Relaxed structures from a DFT study of the ligand transfer F* + SiCl3(CH3) → Cl* + SiFCl2(CH3), which hands Cl to a top Mg atom (originally bonded to 5 F) on MgF2(110)

They can include metastable forms and reference structures, such as a clean host or a free molecule. Learned potentials proposed many of the starting structures, and made any amorphous part.

A slab (CCl3F96H3Mg48Si), relaxed in r2SCAN+rVV10 with the first 40 atoms held:
152
Lattice="13.0206 0 0 6.5103 12.1487 0 0 0 27.5" pbc="T T F"
F 0.002 -0.001 6
F 6.512 -0.001 6
F 6.512 3.036 6
F 13.023 3.036 6
F 6.512 6.074 6
F 13.022 6.073 6
F 6.512 9.111 6
F 13.022 9.111 6
Mg 6.51 1.518 7.135
Mg 13.02 1.518 7.135
Mg 6.51 4.555 7.135
Mg 13.02 4.555 7.135
Mg 6.51 7.592 7.135
Mg 13.02 7.592 7.135
Mg 6.51 10.629 7.135
Mg 13.02 10.629 7.135
F 2.028 1.517 7.167
F 4.482 1.518 7.162
F 8.538 1.517 7.167
F 10.992 1.518 7.162
F 4.481 4.555 7.162
F 8.538 4.554 7.167
F 10.992 4.554 7.162
F 15.048 4.555 7.167
F 4.481 7.592 7.162
F 8.538 7.591 7.167
F 10.992 7.591 7.162
F 15.048 7.592 7.167
F 8.538 10.629 7.167
F 10.992 10.629 7.162
F 15.048 10.629 7.167
F 17.503 10.629 7.162
Mg 3.255 -0.001 7.346
Mg 9.765 -0.001 7.346
Mg 3.255 3.036 7.346
Mg 9.765 3.036 7.346
Mg 3.255 6.074 7.346
Mg 9.765 6.073 7.346
Mg 9.765 9.11 7.346
Mg 16.275 9.111 7.346
F 6.508 0 8.548
F 6.508 3.036 8.549
F 13.019 6.074 8.55
F 6.509 9.111 8.55
F -0.001 -0.001 8.55
F 13.02 3.037 8.55
F 6.508 6.073 8.55
F 13.019 9.112 8.55
F 3.257 0.006 9.267
F 9.764 -0.001 9.257
F 3.257 3.029 9.267
F 9.764 3.037 9.257
F 3.256 6.067 9.258
F 9.766 6.073 9.256
F 9.767 9.117 9.258
F 16.277 9.111 9.256
Mg -0.001 -0.001 10.532
F 1.296 1.518 10.545
F 5.216 1.518 10.547
F 7.809 1.518 10.53
Mg 9.765 1.518 10.528
F 11.719 1.518 10.527
Mg 6.51 3.039 10.526
Mg 13.02 3.037 10.532
Mg 3.255 4.548 10.543
F 5.214 4.557 10.537
F 7.81 4.556 10.529
Mg 9.766 4.555 10.529
F 11.72 4.557 10.529
F 14.318 4.556 10.538
Mg 6.51 6.075 10.533
Mg 13.021 6.074 10.533
F 5.212 7.593 10.532
F 7.809 7.592 10.53
Mg 9.765 7.592 10.523
F 11.722 7.592 10.532
F 14.319 7.593 10.529
Mg 16.276 7.592 10.523
Mg 6.511 9.111 10.533
Mg 13.02 9.11 10.533
F 7.807 10.629 10.538
Mg 9.765 10.636 10.543
F 11.725 10.628 10.537
F 14.32 10.628 10.528
Mg 16.276 10.629 10.529
F 18.23 10.627 10.529
Mg 13.02 12.146 10.526
Mg 3.254 1.518 10.57
F 9.764 -0.001 11.805
F 3.261 3.047 11.832
F 9.764 3.036 11.804
F 9.763 6.073 11.804
F 16.276 6.086 11.796
F 9.766 9.099 11.796
F 16.273 9.112 11.804
F 9.772 12.137 11.832
F 6.534 3.044 12.511
F 12.991 3.044 12.512
F 6.521 6.076 12.52
F 13.01 6.082 12.518
F 6.502 9.103 12.518
F 13.033 9.108 12.52
F 13.043 12.141 12.511
F 19.501 12.141 12.512
Mg 9.772 -0.001 13.713
Mg 9.771 3.036 13.713
Mg 3.258 6.078 13.701
Mg 9.764 6.073 13.715
Mg 9.767 9.107 13.702
Mg 16.273 9.111 13.715
F 2.007 1.517 13.819
Mg 3.248 3.037 13.774
Mg 9.76 12.147 13.774
F 4.497 1.518 13.866
Mg 6.509 1.518 13.873
F 8.54 1.517 13.904
F 10.992 1.518 13.909
Mg 13.025 1.517 13.916
F 8.537 4.549 13.915
F 4.493 4.573 13.867
Mg 6.506 4.554 13.927
F 10.99 4.558 13.907
Mg 13.021 4.558 13.925
F 15.039 4.58 13.869
F 4.483 7.595 13.905
Mg 6.51 7.59 13.936
F 8.538 7.588 13.908
F 10.993 7.59 13.906
Mg 13.02 7.594 13.936
F 15.049 7.595 13.908
Mg 6.511 10.626 13.925
F 8.528 10.605 13.869
F 11.003 10.611 13.868
Mg 13.017 10.63 13.926
F 15.048 10.636 13.915
F 17.501 10.626 13.907
F 0.001 -0.001 15.062
F 6.5 0.02 15.063
F 6.5 3.015 15.063
F 13.024 3.036 15.061
F 6.511 6.066 15.076
F 13.018 6.073 15.073
F 6.509 9.111 15.073
F 13.023 9.118 15.076
Cl 3.11 3.18 16.464
Cl 9.613 12.004 16.467
H 6.072 1.486 16.823
Si 3.749 1.517 17.519
C 5.551 1.512 17.779
H 5.839 2.413 18.323
H 5.826 0.632 18.363
Cl 2.704 1.522 19.255

A slab (CCl3F96H3Mg48Si), relaxed in r2SCAN+rVV10 with the first 40 atoms held:
152
Lattice="13.0206 0 0 6.5103 12.1487 0 0 0 27.5" pbc="T T F"
F 0.002 -0.001 6
F 6.512 -0.001 6
F 6.512 3.036 6
F 13.023 3.036 6
F 6.512 6.074 6
F 13.022 6.073 6
F 6.512 9.111 6
F 13.022 9.111 6
Mg 6.51 1.518 7.135
Mg 13.02 1.518 7.135
Mg 6.51 4.555 7.135
Mg 13.02 4.555 7.135
Mg 6.51 7.592 7.135
Mg 13.02 7.592 7.135
Mg 6.51 10.629 7.135
Mg 13.02 10.629 7.135
F 2.028 1.517 7.167
F 4.482 1.518 7.162
F 8.538 1.517 7.167
F 10.992 1.518 7.162
F 4.481 4.555 7.162
F 8.538 4.554 7.167
F 10.992 4.554 7.162
F 15.048 4.555 7.167
F 4.481 7.592 7.162
F 8.538 7.591 7.167
F 10.992 7.591 7.162
F 15.048 7.592 7.167
F 8.538 10.629 7.167
F 10.992 10.629 7.162
F 15.048 10.629 7.167
F 17.503 10.629 7.162
Mg 3.255 -0.001 7.346
Mg 9.765 -0.001 7.346
Mg 3.255 3.036 7.346
Mg 9.765 3.036 7.346
Mg 3.255 6.074 7.346
Mg 9.765 6.073 7.346
Mg 9.765 9.11 7.346
Mg 16.275 9.111 7.346
F 6.508 0 8.549
F 6.508 3.035 8.549
F 6.509 6.073 8.55
F -0.002 -0.001 8.551
F 13.019 3.036 8.55
F 13.018 6.074 8.55
F 6.509 9.11 8.55
F 13.02 9.111 8.551
F 3.258 0.006 9.267
F 3.257 3.029 9.267
F 9.764 3.037 9.257
F 3.256 6.067 9.258
F 9.766 6.073 9.256
F 9.767 9.116 9.258
F 16.277 9.111 9.256
F 16.275 12.147 9.257
F 1.296 1.518 10.546
F 5.216 1.517 10.547
F 7.81 1.517 10.531
Mg 9.766 1.517 10.528
F 11.72 1.518 10.527
Mg 6.51 3.038 10.526
Mg 13.02 3.037 10.533
Mg 3.256 4.548 10.543
F 5.215 4.556 10.537
F 7.81 4.556 10.529
Mg 9.766 4.555 10.529
F 11.72 4.557 10.529
F 14.318 4.556 10.538
Mg 6.51 6.074 10.532
Mg 13.021 6.074 10.533
F 5.212 7.593 10.531
F 7.809 7.591 10.53
Mg 9.766 7.592 10.523
F 11.723 7.592 10.532
F 14.32 7.593 10.531
Mg 16.276 7.592 10.523
Mg 6.512 9.11 10.533
Mg 13.022 9.11 10.534
F 7.808 10.629 10.538
Mg 9.766 10.636 10.543
F 11.725 10.627 10.536
F 14.321 10.628 10.53
Mg 16.277 10.629 10.529
F 18.231 10.627 10.529
Mg 6.51 12.147 10.533
Mg 13.02 12.146 10.527
Mg 3.255 1.518 10.569
F 9.765 -0.001 11.804
F 3.262 3.047 11.831
F 9.765 3.036 11.804
F 9.764 6.072 11.805
F 16.278 6.086 11.796
F 9.766 9.099 11.796
F 16.275 9.112 11.805
F 9.773 12.137 11.831
F 6.535 3.042 12.511
F 12.989 3.044 12.513
F 6.522 6.076 12.519
F 13.009 6.082 12.518
F 6.5 9.102 12.519
F 13.035 9.109 12.521
F 13.046 12.141 12.512
F 19.499 12.139 12.513
Mg 9.772 -0.001 13.712
Mg 9.771 3.036 13.712
Mg 3.257 6.078 13.702
Mg 9.764 6.073 13.715
Mg 9.767 9.107 13.701
Mg 16.273 9.112 13.715
Mg 3.252 -0.001 13.773
F 2.008 1.517 13.817
Mg 3.247 3.038 13.773
F 4.498 1.521 13.867
Mg 6.51 1.516 13.875
F 8.539 1.517 13.901
F 10.991 1.518 13.912
Mg 13.025 1.518 13.918
F 8.537 4.549 13.912
F 4.492 4.572 13.87
Mg 6.507 4.555 13.923
F 10.99 4.558 13.911
Mg 13.021 4.558 13.925
F 15.039 4.581 13.865
F 4.483 7.595 13.908
Mg 6.511 7.59 13.936
F 8.539 7.588 13.906
F 10.993 7.59 13.908
Mg 13.022 7.594 13.936
F 15.049 7.596 13.906
Mg 6.512 10.626 13.926
F 8.53 10.606 13.869
F 11.004 10.61 13.865
Mg 13.017 10.631 13.93
F 15.048 10.636 13.916
F 17.501 10.626 13.909
F 0.002 0 15.063
F 6.497 0.021 15.067
F 6.508 3.017 15.062
F 13.026 3.036 15.062
F 6.515 6.065 15.074
F 13.025 6.074 15.073
F 6.513 9.11 15.074
F 13.024 9.117 15.077
Cl 3.079 3.178 16.467
Cl 9.639 12.003 16.458
H 6.064 1.747 16.828
Si 3.749 1.523 17.515
C 5.552 1.561 17.772
H 5.884 0.605 18.181
H 5.793 2.361 18.475
Cl 2.705 1.497 19.251

A slab (CCl3F96H3Mg48Si), relaxed in r2SCAN+rVV10 with the first 40 atoms held:
152
Lattice="13.0206 0 0 6.5103 12.1487 0 0 0 27.5" pbc="T T F"
F 0.002 -0.001 6
F 6.512 -0.001 6
F 6.512 3.036 6
F 13.023 3.036 6
F 6.512 6.074 6
F 13.022 6.073 6
F 6.512 9.111 6
F 13.022 9.111 6
Mg 6.51 1.518 7.135
Mg 13.02 1.518 7.135
Mg 6.51 4.555 7.135
Mg 13.02 4.555 7.135
Mg 6.51 7.592 7.135
Mg 13.02 7.592 7.135
Mg 6.51 10.629 7.135
Mg 13.02 10.629 7.135
F 2.028 1.517 7.167
F 4.482 1.518 7.162
F 8.538 1.517 7.167
F 10.992 1.518 7.162
F 4.481 4.555 7.162
F 8.538 4.554 7.167
F 10.992 4.554 7.162
F 15.048 4.555 7.167
F 4.481 7.592 7.162
F 8.538 7.591 7.167
F 10.992 7.591 7.162
F 15.048 7.592 7.167
F 8.538 10.629 7.167
F 10.992 10.629 7.162
F 15.048 10.629 7.167
F 17.503 10.629 7.162
Mg 3.255 -0.001 7.346
Mg 9.765 -0.001 7.346
Mg 3.255 3.036 7.346
Mg 9.765 3.036 7.346
Mg 3.255 6.074 7.346
Mg 9.765 6.073 7.346
Mg 9.765 9.11 7.346
Mg 16.275 9.111 7.346
F 13.018 -0.001 8.55
F 6.508 0 8.55
F 6.508 3.037 8.551
F 13.019 3.037 8.551
F 6.508 6.073 8.551
F 13.018 6.074 8.55
F 6.508 9.11 8.55
F 13.019 9.111 8.55
F 3.257 0.005 9.257
F 9.768 0.001 9.256
F 3.257 3.043 9.266
F 9.768 3.036 9.258
F 3.258 6.067 9.266
F 9.768 6.073 9.258
F 9.768 9.109 9.256
F 16.278 9.105 9.257
Mg 0 -0.001 10.532
Mg 6.51 -0.001 10.533
F 1.297 1.516 10.535
Mg 3.255 1.524 10.541
F 5.214 1.518 10.541
F 7.811 1.516 10.528
Mg 9.766 1.518 10.529
F 11.722 1.517 10.533
Mg 6.512 3.036 10.533
Mg 13.022 3.036 10.533
F 5.216 4.555 10.549
F 7.812 4.555 10.528
Mg 9.767 4.555 10.529
F 11.721 4.555 10.532
F 14.317 4.556 10.543
Mg 6.511 6.074 10.532
Mg 13.021 6.074 10.532
F 5.214 7.593 10.541
F 7.811 7.594 10.528
Mg 9.766 7.591 10.529
F 11.722 7.593 10.534
F 14.318 7.594 10.535
Mg 16.276 7.586 10.541
Mg 6.511 9.111 10.533
Mg 13.021 9.112 10.533
F 7.81 10.629 10.529
Mg 9.766 10.628 10.522
F 11.723 10.629 10.532
F 14.32 10.63 10.528
Mg 16.277 10.63 10.522
F 18.233 10.63 10.532
Mg 3.256 4.555 10.565
F 9.766 0 11.804
F 3.249 3.026 11.827
F 9.766 3.037 11.806
F 9.766 6.073 11.806
F 16.271 6.084 11.827
F 9.765 9.11 11.804
F 16.276 9.124 11.794
F 9.765 12.135 11.794
F 6.543 3.029 12.516
F 13.001 3.033 12.516
F 6.543 6.081 12.515
F 13 6.077 12.517
F 6.525 9.116 12.519
F 13.014 9.118 12.519
F 13.033 12.143 12.519
F 19.523 12.142 12.519
Mg 9.77 0.001 13.713
Mg 9.767 3.036 13.715
Mg 9.768 6.073 13.714
Mg 9.769 9.109 13.713
Mg 16.275 9.115 13.698
Mg 9.767 12.143 13.698
Mg 3.256 3.036 13.764
F 4.503 4.554 13.819
Mg 3.258 6.074 13.765
F 2.021 1.496 13.864
F 4.493 1.496 13.867
Mg 6.51 1.518 13.926
F 8.543 1.517 13.914
F 10.995 1.519 13.909
Mg 13.027 1.515 13.926
Mg 6.509 4.555 13.915
F 8.542 4.555 13.914
F 10.994 4.554 13.913
Mg 13.025 4.555 13.917
F 15.037 4.555 13.869
F 4.493 7.614 13.867
Mg 6.512 7.592 13.925
F 8.543 7.592 13.915
F 10.995 7.591 13.908
Mg 13.026 7.594 13.926
F 15.042 7.613 13.865
Mg 6.512 10.628 13.934
F 8.54 10.625 13.908
F 10.994 10.626 13.905
Mg 13.023 10.631 13.934
F 15.051 10.634 13.908
F 17.505 10.631 13.905
F 0 0 15.074
F 6.509 0.003 15.075
F 6.505 3.04 15.069
F 13.032 3.038 15.067
F 6.504 6.07 15.068
F 13.031 6.072 15.069
F 6.509 9.107 15.075
F 13.021 9.11 15.074
Cl 3.392 2.883 16.455
Cl 3.4 6.224 16.456
Si 2.884 4.555 17.558
Cl 13.925 4.559 17.891
H 4.951 4.543 18.83
C 3.891 4.551 19.088
H 3.662 3.667 19.684
H 3.674 5.441 19.68

A slab (CCl3F96H3Mg48Si), relaxed in r2SCAN+rVV10 with the first 40 atoms held:
152
Lattice="13.0206 0 0 6.5103 12.1487 0 0 0 27.5" pbc="T T F"
F 0.002 -0.001 6
F 6.512 -0.001 6
F 6.512 3.036 6
F 13.023 3.036 6
F 6.512 6.074 6
F 13.022 6.073 6
F 6.512 9.111 6
F 13.022 9.111 6
Mg 6.51 1.518 7.135
Mg 13.02 1.518 7.135
Mg 6.51 4.555 7.135
Mg 13.02 4.555 7.135
Mg 6.51 7.592 7.135
Mg 13.02 7.592 7.135
Mg 6.51 10.629 7.135
Mg 13.02 10.629 7.135
F 2.028 1.517 7.167
F 4.482 1.518 7.162
F 8.538 1.517 7.167
F 10.992 1.518 7.162
F 4.481 4.555 7.162
F 8.538 4.554 7.167
F 10.992 4.554 7.162
F 15.048 4.555 7.167
F 4.481 7.592 7.162
F 8.538 7.591 7.167
F 10.992 7.591 7.162
F 15.048 7.592 7.167
F 8.538 10.629 7.167
F 10.992 10.629 7.162
F 15.048 10.629 7.167
F 17.503 10.629 7.162
Mg 3.255 -0.001 7.346
Mg 9.765 -0.001 7.346
Mg 3.255 3.036 7.346
Mg 9.765 3.036 7.346
Mg 3.255 6.074 7.346
Mg 9.765 6.073 7.346
Mg 9.765 9.11 7.346
Mg 16.275 9.111 7.346
F 6.508 -0.001 8.545
F 6.508 3.036 8.548
F 6.507 6.072 8.547
F 6.508 9.112 8.545
F 13.019 9.111 8.545
F 13.019 0.003 8.551
F 13.019 3.037 8.566
F 13.018 6.069 8.552
F 9.773 0.004 9.257
F 3.247 3.031 9.259
F 9.775 3.036 9.259
F 9.776 6.072 9.257
F 16.268 6.07 9.257
F 9.767 9.119 9.263
F 16.275 9.111 9.255
F 9.76 12.145 9.267
Mg 6.511 0.004 10.521
Mg 3.255 1.513 10.548
F 5.215 1.522 10.532
F 7.811 1.522 10.52
Mg 9.766 1.519 10.533
Mg 6.51 3.038 10.53
Mg 3.254 4.555 10.528
F 5.211 4.554 10.526
F 7.81 4.553 10.524
Mg 9.766 4.552 10.531
Mg 6.51 6.07 10.529
Mg 13.02 6.077 10.532
F 5.209 7.587 10.519
F 7.806 7.587 10.525
Mg 9.765 7.596 10.533
F 11.725 7.593 10.531
F 14.32 7.593 10.523
Mg 16.276 7.592 10.526
Mg 6.509 9.106 10.522
Mg 13.021 9.112 10.521
F 7.805 10.626 10.54
F 11.727 10.632 10.541
F 14.32 10.632 10.519
Mg 16.275 10.63 10.525
F 18.229 10.626 10.522
Mg 6.509 12.145 10.528
F 1.292 1.523 10.565
F 11.723 1.525 10.556
Mg 13.021 3.036 10.569
F 11.726 4.55 10.563
F 14.314 4.552 10.56
Mg 9.765 10.63 10.568
F 3.267 0.011 11.825
F 9.758 3.034 11.812
F 3.259 3.051 11.799
F 3.258 6.079 11.802
F 9.759 6.066 11.794
F 9.767 9.09 11.815
F 16.273 9.112 11.801
F 16.267 12.144 11.802
F 6.548 0.018 12.504
F 6.527 3.043 12.518
F 6.499 6.055 12.515
F 13.028 6.098 12.515
F 6.475 9.081 12.499
F 13.056 9.118 12.505
F 19.492 12.134 12.505
F 13.009 3.043 12.615
Mg 3.24 3.039 13.709
Mg 9.78 3.034 13.727
Mg 9.763 6.074 13.7
Mg 16.272 6.08 13.713
Mg 16.281 9.112 13.71
Mg 16.279 12.144 13.71
F 2.011 1.528 13.832
Mg 9.754 9.109 13.753
F 8.515 10.619 13.769
F 11.016 10.615 13.802
Mg 9.766 12.145 13.772
Mg 13.03 1.448 13.929
F 4.49 1.547 13.858
Mg 6.505 1.526 13.917
F 8.546 1.514 13.926
F 11.004 1.502 13.88
Mg 6.509 4.547 13.938
F 8.546 4.547 13.918
F 4.472 4.556 13.915
F 11.003 4.567 13.87
Mg 13.02 4.625 13.935
F 15.035 4.574 13.868
F 4.479 7.588 13.902
Mg 6.508 7.572 13.919
F 8.524 7.566 13.864
F 10.996 7.584 13.867
Mg 13.013 7.639 13.919
F 15.046 7.609 13.907
Mg 6.517 10.588 13.889
Mg 13.018 10.647 13.87
F 15.048 10.632 13.909
F 17.503 10.625 13.896
F 6.51 3.026 15.078
F 6.509 6.065 15.074
F 13.021 6.144 15.068
F 6.51 9.09 15.052
F 12.996 9.164 15.069
F 6.55 12.073 15.055
F 12.983 12.143 15.055
Cl 13.023 3.034 15.734
F 9.849 12.019 15.842
Cl 9.539 9.169 16.452
H 12.423 10.639 16.968
Si 10.051 11.05 17.126
C 11.771 11.106 17.708
H 12.086 12.142 17.846
Cl 8.666 11.64 18.458
H 11.855 10.574 18.657

A slab (CCl3F96H3Mg48Si), relaxed in r2SCAN+rVV10 with the first 40 atoms held:
152
Lattice="13.0206 0 0 6.5103 12.1487 0 0 0 27.5" pbc="T T F"
F 0.002 -0.001 6
F 6.512 -0.001 6
F 6.512 3.036 6
F 13.023 3.036 6
F 6.512 6.074 6
F 13.022 6.073 6
F 6.512 9.111 6
F 13.022 9.111 6
Mg 6.51 1.518 7.135
Mg 13.02 1.518 7.135
Mg 6.51 4.555 7.135
Mg 13.02 4.555 7.135
Mg 6.51 7.592 7.135
Mg 13.02 7.592 7.135
Mg 6.51 10.629 7.135
Mg 13.02 10.629 7.135
F 2.028 1.517 7.167
F 4.482 1.518 7.162
F 8.538 1.517 7.167
F 10.992 1.518 7.162
F 4.481 4.555 7.162
F 8.538 4.554 7.167
F 10.992 4.554 7.162
F 15.048 4.555 7.167
F 4.481 7.592 7.162
F 8.538 7.591 7.167
F 10.992 7.591 7.162
F 15.048 7.592 7.167
F 8.538 10.629 7.167
F 10.992 10.629 7.162
F 15.048 10.629 7.167
F 17.503 10.629 7.162
Mg 3.255 -0.001 7.346
Mg 9.765 -0.001 7.346
Mg 3.255 3.036 7.346
Mg 9.765 3.036 7.346
Mg 3.255 6.074 7.346
Mg 9.765 6.073 7.346
Mg 9.765 9.11 7.346
Mg 16.275 9.111 7.346
F 6.506 0 8.547
F 6.505 3.036 8.548
F 6.507 6.072 8.547
F 6.506 9.112 8.546
F 13.017 9.11 8.546
F 13.017 0.004 8.55
F 13.017 3.036 8.566
F 13.017 6.068 8.55
F 3.252 0.01 9.258
F 9.781 0.004 9.256
F 3.252 3.043 9.271
F 9.782 3.036 9.259
F 3.252 6.059 9.267
F 9.781 6.069 9.257
F 9.772 9.111 9.254
F 16.282 9.105 9.254
Mg 6.514 0.001 10.528
F 5.216 1.517 10.539
F 7.814 1.517 10.515
Mg 9.768 1.519 10.533
Mg 6.514 3.035 10.528
F 5.218 4.554 10.55
F 7.815 4.554 10.514
Mg 9.768 4.554 10.534
Mg 6.515 6.072 10.527
Mg 13.025 6.078 10.525
F 5.216 7.589 10.534
F 7.813 7.593 10.511
Mg 9.767 7.593 10.525
F 11.723 7.596 10.529
F 14.318 7.598 10.522
Mg 16.277 7.585 10.535
Mg 6.512 9.106 10.526
Mg 13.023 9.115 10.525
F 7.81 10.624 10.518
Mg 9.767 10.63 10.521
F 11.724 10.633 10.529
F 14.321 10.631 10.514
Mg 16.277 10.629 10.518
F 18.235 10.627 10.531
Mg 6.515 12.142 10.526
F 1.295 1.52 10.558
Mg 3.258 1.526 10.55
F 11.728 1.519 10.566
Mg 13.024 3.035 10.564
F 14.314 4.549 10.568
Mg 3.258 4.551 10.578
F 11.727 4.551 10.565
F 3.255 3.021 11.841
F 9.756 3.037 11.808
F 9.752 6.079 11.8
F 16.271 6.092 11.822
F 9.764 9.111 11.799
F 16.272 9.121 11.789
F 9.762 12.133 11.796
F 16.263 12.143 11.798
F 6.539 -0.001 12.514
F 6.56 3.028 12.507
F 6.563 6.075 12.509
F 13.012 6.109 12.502
F 6.532 9.096 12.51
F 13.023 9.134 12.509
F 6.523 12.116 12.508
F 13.013 3.027 12.609
Mg 9.794 3.036 13.721
Mg 9.765 6.08 13.708
Mg 9.771 9.111 13.709
Mg 16.283 9.113 13.694
Mg 9.768 12.143 13.702
Mg 16.275 12.142 13.707
F 11.011 1.495 13.846
Mg 3.27 3.035 13.797
F 4.511 4.567 13.799
F 11.011 4.577 13.842
F 15.027 4.56 13.815
Mg 3.259 6.076 13.761
Mg 13.031 1.443 13.913
F 2.019 1.493 13.879
F 4.498 1.489 13.858
Mg 6.518 1.52 13.919
F 8.557 1.524 13.929
F 8.558 4.549 13.931
Mg 6.519 4.55 13.901
Mg 13.031 4.628 13.896
F 4.497 7.609 13.858
Mg 6.512 7.574 13.928
F 8.543 7.593 13.917
F 10.997 7.599 13.885
Mg 13.028 7.634 13.91
F 15.046 7.621 13.87
Mg 6.516 10.587 13.914
F 8.544 10.619 13.9
F 10.999 10.63 13.896
Mg 13.026 10.645 13.93
F 15.054 10.629 13.908
F 17.509 10.625 13.878
F 6.52 0.011 15.072
F 6.483 3.04 15.054
F 6.5 6.053 15.065
F 13.031 6.13 15.054
F 6.508 9.086 15.07
F 13.015 9.132 15.071
F 6.508 12.086 15.061
Cl 12.948 3.043 15.719
F 3.345 3.183 15.891
Cl 16.234 6.06 16.455
Si 3.465 4.147 17.189
Cl 5.332 3.952 17.891
H 14.202 3.962 17.968
C 2.162 3.745 18.394
H 2.205 2.685 18.649
H 15.329 4.331 19.303

A slab (ClF95Mg48), relaxed in r2SCAN+rVV10 with the first 40 atoms held:
144
Lattice="13.0206 0 0 6.5103 12.1487 0 0 0 27.5" pbc="T T F"
F 0.002 -0.001 6
F 6.512 -0.001 6
F 6.512 3.036 6
F 13.023 3.036 6
F 6.512 6.074 6
F 13.022 6.073 6
F 6.512 9.111 6
F 13.022 9.111 6
Mg 6.51 1.518 7.135
Mg 13.02 1.518 7.135
Mg 6.51 4.555 7.135
Mg 13.02 4.555 7.135
Mg 6.51 7.592 7.135
Mg 13.02 7.592 7.135
Mg 6.51 10.629 7.135
Mg 13.02 10.629 7.135
F 2.028 1.517 7.167
F 4.482 1.518 7.162
F 8.538 1.517 7.167
F 10.992 1.518 7.162
F 4.481 4.555 7.162
F 8.538 4.554 7.167
F 10.992 4.554 7.162
F 15.048 4.555 7.167
F 4.481 7.592 7.162
F 8.538 7.591 7.167
F 10.992 7.591 7.162
F 15.048 7.592 7.167
F 8.538 10.629 7.167
F 10.992 10.629 7.162
F 15.048 10.629 7.167
F 17.503 10.629 7.162
Mg 3.255 -0.001 7.346
Mg 9.765 -0.001 7.346
Mg 3.255 3.036 7.346
Mg 9.765 3.036 7.346
Mg 3.255 6.074 7.346
Mg 9.765 6.073 7.346
Mg 9.765 9.11 7.346
Mg 16.275 9.111 7.346
F 6.508 0 8.548
F 6.508 3.036 8.549
F 6.508 6.073 8.548
F 6.509 9.112 8.547
F 13.019 9.11 8.547
F 13.019 0.003 8.551
F 13.019 3.037 8.566
F 13.019 6.069 8.551
F 3.248 0.003 9.258
F 9.775 0.003 9.258
F 3.248 3.036 9.261
F 9.775 3.037 9.261
F 9.775 6.069 9.259
F 16.269 6.069 9.259
F 9.767 9.11 9.256
F 16.277 9.111 9.256
Mg 6.51 0.002 10.531
Mg 3.256 1.519 10.538
F 5.211 1.519 10.53
F 7.81 1.519 10.527
Mg 9.765 1.519 10.538
Mg 6.511 3.036 10.533
Mg 3.255 4.554 10.538
F 5.211 4.553 10.53
F 7.81 4.553 10.528
Mg 9.766 4.554 10.538
Mg 6.51 6.071 10.531
Mg 13.021 6.077 10.529
F 5.212 7.589 10.525
F 7.809 7.589 10.524
Mg 9.765 7.592 10.53
F 11.722 7.595 10.529
F 14.319 7.595 10.526
Mg 16.276 7.592 10.53
Mg 6.511 9.107 10.526
Mg 13.021 9.115 10.526
F 7.809 10.626 10.527
Mg 9.766 10.629 10.53
F 11.722 10.632 10.525
F 14.32 10.632 10.523
Mg 16.276 10.63 10.53
F 18.233 10.627 10.528
Mg 6.51 12.145 10.529
F 1.296 1.522 10.559
F 11.726 1.522 10.561
Mg 13.021 3.036 10.568
F 11.725 4.551 10.561
F 14.316 4.551 10.559
F 3.261 3.036 11.812
F 9.759 3.036 11.812
F 3.263 6.077 11.804
F 9.757 6.077 11.804
F 9.766 9.111 11.801
F 16.276 9.111 11.801
F 9.773 12.144 11.804
F 16.268 12.144 11.803
F 6.511 0.008 12.514
F 6.512 3.036 12.517
F 6.511 6.064 12.514
F 13.021 6.097 12.507
F 6.512 9.092 12.506
F 13.022 9.13 12.506
F 6.511 12.125 12.507
F 13.022 3.036 12.607
Mg 3.24 3.036 13.73
Mg 9.78 3.036 13.73
Mg 3.258 6.078 13.717
Mg 9.764 6.078 13.717
Mg 9.765 9.11 13.715
Mg 16.276 9.111 13.715
Mg 9.769 12.143 13.717
Mg 16.275 12.143 13.717
F 2.018 1.502 13.86
F 4.475 1.521 13.91
Mg 6.51 1.524 13.936
F 8.547 1.52 13.911
F 11.004 1.503 13.86
Mg 13.021 1.451 13.93
Mg 6.511 4.549 13.936
F 4.475 4.552 13.91
F 8.547 4.552 13.911
F 11.004 4.57 13.86
Mg 13.021 4.621 13.93
F 15.039 4.571 13.86
F 4.484 7.592 13.896
Mg 6.511 7.575 13.929
F 8.538 7.591 13.897
F 10.993 7.6 13.883
Mg 13.021 7.632 13.913
F 15.049 7.6 13.883
Mg 6.511 10.589 13.913
F 8.539 10.621 13.883
F 10.994 10.629 13.895
Mg 13.021 10.646 13.929
F 15.048 10.63 13.896
F 17.503 10.621 13.883
F 6.51 0.007 15.067
F 6.511 3.036 15.072
F 6.511 6.065 15.068
F 13.02 6.138 15.056
F 6.511 9.088 15.062
F 13.022 9.133 15.062
F 6.512 12.083 15.055
Cl 13.024 3.036 15.72
